compound; symmetry; theory; bulk modulus [GPa]
BaScAu2Ga2; P-3m1; PBEsol; 72